First-principles data

* hexagonal intermetallic Ta$_{4}$V$_{3}$ (P6/mmm): GGA-PBEsol density of electronic states g(E) within roughly 0.2 eV on either side of the Fermi level 1.037 states/eV per atom, modulus of rigidity (Hill average) 62.75 GPa, VRH-averaged elastic modulus E 170.9 GPa, elastic stiffness constant C$_{11}$ 273.8 GPa, elastic stiffness constant C$_{12}$ 174.9 GPa, elastic stiffness constant C$_{13}$ 153.4 GPa